Computed values

| crystal | space group | method | total magnetic moment per atom [μB/atom] |
|---|---|---|---|
| Sr2MnRuO6 | I4/m, no. 87 | r2SCAN+U | 0.00 |